Calculated properties

Q: What does DFT (r2SCAN) give for orthorhombic Mo1 Si8 Ta15 [Imm2, no. 44]?
A: The lattice constant a is 8.696 Å, the lattice constant b is 10.09 Å and the lattice constant c is 8.704 Å.

Q: What does DFT (r2SCAN) give for the (110) surface plane of tetragonal Al1 Cu4 Y5 [P4/mmm, no. 123] (film 4.9 angstroms in thickness)?
A: The work function is 3.2 eV.